DFT results

[LAK on r2SCAN geometries] a-Ga₂O₃, O atom (bonded to 4 Ga; 2.63 Å from the defect) at interstitial H (charge -1; as H on metal; nearest metals Ga at 1.6 Å, Ga at 2.1 Å, Ga at 2.8 Å, Ga at 2.8 Å and Ga at 3.5 Å) (remark: such values missed their lab check; a learned potential made the glass; usually not the lowest form at this charge): ¹⁷O QCC (C_Q) = 2.41 MHz
[r2SCAN with semicore states] a-InZnO (In:Zn = 1:2), O atom (bonded to 1 In and 3 Zn at 1.94 to 2.12 Å) (the 3rd highest in coupling of 3 such), defect-free, quenched sample 1 (remark: such values missed their lab check; a learned potential made the glass): ¹⁷O QCC (C_Q) = -2.09 MHz
[hybrid DFT (HSE06)] monoclinic zirconia, Ru-for-Zr substitution (RuZr), net spin 2 μB at charge +2 and 3 μB at charge +1 (remark: the spin is unsure; a lower electronic state was found; such values missed their lab check): ħω_eff, charge state q = +2, along the +2/+1 configuration coordinate = 34 meV, Franck–Condon shift dFC in charge state +1, from the geometry of charge state +2 = 1.56 eV, Huang–Rhys factor on the q = +1 potential energy surface, starting from the q = +2 structure = 53, ħω_eff, charge state q = +1, along the +2/+1 configuration coordinate = 26 meV, 0 K emission peak width (FWHM) for capture of a CBM electron by the +2 charge state = 0.56 eV
[r2SCAN-D4//ωB97X-D3(BJ)] gaseous HfMeCl2, name: dichloro(methyl)hafnium (remark: not checked against measurements): vertical IE = 7.74 eV, adiabatic ionisation potential (AIP) = 7.24 eV, EA_v = 0.84 eV, adiabatic electron affinity = 0.85 eV, vertical detachment energy of the anion = 0.95 eV
[r2SCAN+rVV10] Hf₀.₅Zr₀.₅O₂ (Pbcn, SG 60), clamped to the polar phase's (001) plane at -2% biaxial strain, in its own lowest orientation, one quasi-random Hf16Zr16O64 cell: volume per cation site = 36.37 Å^3, mean of the two in-plane normal stresses (positive in tension) = -2.7 GPa
[LDA on r2SCAN+rVV10 geometries] free-standing (011) slab of monoclinic (P21/c) Hf₀.₅Zr₀.₅O₂ with 8 cation layers, Hf and Zr in alternate planes, with 2 H2O taken up on each face per 38 Å² cell (remark: not checked against measurements): energy with respect to the bulk monoclinic (P21/c) phase and isolated H₂O at 0 K = 22.5 meV per cation
[scalar-relativistic PBE0] free pair of neutral technetium and ruthenium atoms, lowest electronic state found, classical scattering by the repulsive part of the potential, by centre-of-mass energy (remark: not checked against measurements): momentum-transfer cross section at 100 eV = 4.37 Å², momentum-transfer cross section at 300 eV = 2.98 Å², momentum-transfer cross section at 1000 eV = 1.77 Å², momentum-transfer cross section at 3000 eV = 0.955 Å²
[harmonic transition-state theory on optB88-vdW//rev-vdW-DF2] elementary step CHOH* + * → COH* + H* on Ir(111) (remark: the same calculation in rev-vdW-DF2 missed its lab check on barriers): log10 k_fwd (s⁻¹) at 200 °C = 8.3, log10 k_fwd (s⁻¹) at 300 °C = 9.0, log10 k_fwd (s⁻¹) at 400 °C = 9.5, log10(k_rev/s⁻¹) at 300 °C, per site at unit coverages = 3.1